- Pt2SbSn3(211) [No. 224]: r²SCAN vacuum work function 4.33 eV
- I3Tl(01-11) [No. 165]: r2SCAN+rVV10 (remark: perhaps lowered by a distortion) E_surf 0.23 J/m2
- ordered W0.5Mo0.5Se2 [No. 187]: r²SCAN clamped-ion permittivity ε∞ computed with the r2SCAN functional 12.57
- Ge4La2PdRh3(103) [No. 115]: r²SCAN E_surf 1.07 J/m2
- AuGaGe4HfIr4Ta4 [No. 82], temperature: 300: Boltzmann equation in PET-MAD, on a structure that the potential relaxed and DFT didn't fractional contribution of the wave-like channel to κph at T = 300 K from the BTE using a machine-learning potential (MLP) 1.16 %, four-phonon scattering fraction for heat-carrying phonons at 300 K (BTE, MLIP) 3.0 %, phonon mean-free-path at a normalised accumulated thermal conductivity of 0.5 at 300 K (Peierls–Boltzmann equation, ML interatomic potential) 82.9 nm, BTE-calculated a-axis lattice thermal conductivity κL at T = 300 K using a machine learning potential (MLP) 11.12 W/m·K, κL along b at 300 K (BTE, MLIP) 11.12 W/m·K, c-axis κ_lat at 300 K from Boltzmann transport with a machine-learned force field 12.20 W/m·K
- CdCs2SnTe4 [No. 15]: r2SCAN+rVV10 magnetic moment 0.00 μB per atom
- Ga3Mo4SSe10 [No. 150]: r2SCAN+rVV10 E_f -0.74 eV atom⁻¹
- As2CuS6TlZn2 [No. 23]: r²SCAN density ρ 4.66 g/cc, cohesive energy per atom 3.21 eV atom⁻¹
- BLiSi3 [No. 62]: r²SCAN shear modulus 80 GPa, elastic modulus 187 GPa
- AsAu2SbTe2 [No. 9], temperature: 300: derived from AMSET without the carriers' screening of phonons (r2SCAN's bands fitted to HSE06's, with spin-orbit coupling), and from the phonons' Boltzmann equation (r2SCAN+rVV10) dimensionless figure of merit at 600 K, optimised over electron concentration, with the phonon thermal conductivity scaled from 300 K 2.33
- C4K3S [No. 166]: GGA-PBEsol K0 33 GPa
- Sb3Ta5W4 [No. 131]: r2SCAN+rVV10 calculated band-gap energy 0.00 eV
- S2SiZr2 [No. 129], spin-orbit: if heavy: phonons alone in r2SCAN, at 300 K phonon-limited electrical resistivity at 300 K (r2SCAN, including any spin-orbit correction) 37.47 μΩ·cm, electron MFP at 300 K (r²SCAN, incl. SOC correction if any) 6.3 nm
- CaCu2KSb2 [No. 164]: r2SCAN+rVV10 shear modulus 25 GPa, elastic modulus 63 GPa
- NbSiZn [No. 63]: r2SCAN+D4 shear modulus 75 GPa, elastic modulus 191 GPa
- ScTiN2 [Fd-3m]: r²SCAN E_f -2.07 eV atom⁻¹